First-principles data

Task: estimate the r2SCAN ΔSCF on r2SCAN+rVV10 geometries result for a C atom (bonded to H, 2 C and Mg; one of 10 alike) of intact adsorbed MgCp2 on Si(100)-(2×1), with one OH and one H on each dimer, and every OH on the same side of the row (coverage 0.85 per nm²) (remark: not checked against measurements).
Answer: C 1s core-level shift with respect to C bound to H, 2 C and Mg in gas-phase magnesocene -1.75 eV, initial-state part of the C 1s shift (relative to C bonded to H, 2 C and Mg in gaseous MgCp2) -0.60 eV and final-state (screening) part of the C 1s shift (relative to C bonded to H, 2 C and Mg in gaseous MgCp2) -1.15 eV

Task: estimate the r2SCAN ΔSCF on r2SCAN+rVV10 geometries result for a C atom (in C8H13HfO; bonded to H, 2 C and Hf; one of 4 alike) of the adsorbed product of the step O-H* + Hf(MeCp)2Me(OMe) → O-Hf(MeCp)Me(OMe)* + MeCpH on hydroxylated monoclinic HfO2(-111), with 2.3 terminal OH and 2.3 bridging OH per nm² (coverage 0.76 per nm²) (remark: not checked against measurements; the product may have lower forms).
Answer: core-level C 1s binding-energy shift (relative to C bonded to H, 2 C and Hf in gaseous Hf(MeCp)2Me(OMe), 1.42, 1.42 and 2.50 Å from its heavy neighbours) -0.20 eV, initial-state part of the C 1s shift (relative to C bonded to H, 2 C and Hf in gaseous Hf(MeCp)2Me(OMe), 1.42, 1.42 and 2.50 Å from its heavy neighbours) 0.57 eV and final-state (screening) part of the C 1s shift (relative to C bonded to H, 2 C and Hf in gaseous Hf(MeCp)2Me(OMe), 1.42, 1.42 and 2.50 Å from its heavy neighbours) -0.77 eV

Q: What does HSE06 ΔSCF on r2SCAN+rVV10 geometries give for a C atom (in C4F6; bonded to 2 F and C) of reacted hexafluorobutadiene (turned into C5H3F6 (with CH3 from the slab, on Si)) on α-cristobalite SiO₂(101) surface with 4.9 Si-CH₃ groups per nm² (coverage 0.61 × 10¹⁴ cm⁻²) (remark: not checked against measurements; other products may be lower)?
A: The C 1s core-level shift with respect to C bound to 2 F and another C in gaseous C₄F₆ is -1.54 eV.

Q: What does RPBE ΔSCF on r2SCAN+rVV10 geometries give for a C atom (bonded to 3 H and C; one of 3 alike) of intact adsorbed GaEt3 on clean (110) surface of molybdenum (coverage 0.89 × 10¹⁴ cm⁻²) (remark: not checked against measurements; at best metastable, as a reacted form is lower)?
A: The C 1s XPS chemical shift from C bound to 3 H and one C in gas-phase Ga(C2H5)3, with the work function of the surface before adsorption added is -1.19 eV.

Q: What does RPBE ΔSCF on r2SCAN+rVV10 geometries give for a C atom (in C5H7CuO2; bonded to O and 2 C; one of 2 alike) of the adsorbed product of the step Cu(acac)2 → Cu(acac)* + acac* on clean (0001) surface of ruthenium (coverage 0.99 × 10¹⁴ cm⁻²) (remark: not checked against measurements; the product may have lower forms)?
A: The C 1s CLS relative to C coordinated to 4 H in an isolated CH₄ molecule, with the pre-adsorption surface work function added is -0.36 eV.

Task: estimate the RPBE ΔSCF on r2SCAN+rVV10 geometries result for a C atom (in C2H5; bonded to 3 H and C; one of 2 alike) of reacted GaEt3 (split into C2H5Ga (on Ir and O), C2H5 (on O) and C2H5 (on Ir)) on Ir(111) slab with a p(2×2) array of O adatoms in threefold fcc positions (¼ monolayer) (coverage 0.98 × 10¹⁴ cm⁻²) (remark: not checked against measurements; other products may be lower).
Answer: C 1s XPS chemical shift from C bound to 3 H and one C in gas-phase Ga(C2H5)3, with the work function of the surface before adsorption added -1.23 eV

Task: estimate the PBEsol ΔSCF on r2SCAN+rVV10 geometries result for a C atom (in C2H5; bonded to 2 H and C, and to 3 W of the surface) of reacted ZnEt2 (split into C2H5Zn (on W) and C2H5 (on W)) on clean (110) surface of tungsten (coverage 0.88 × 10¹⁴ cm⁻²) (remark: not checked against measurements; other products may be lower).
Answer: core-level C 1s binding-energy shift (relative to C bonded to 2 H, C and Zn in gaseous ZnEt2, after adding the adsorbate-free surface's work function) 0.24 eV

Q: What does PBEsol ΔSCF on r2SCAN+rVV10 geometries give for a C atom (bonded to 3 H and C) of intact adsorbed butanal on amorphous Al₂O₃ with 7.2 OH groups/nm² (coverage 0.90 × 10¹⁴ cm⁻²) (remark: not checked against measurements; one small patch, and a learned potential made the glass; the surface is metastable, as it has a lower form)?
A: The core-level C 1s binding-energy shift (relative to C bonded to 3 H and C in gaseous butanal) is -0.21 eV.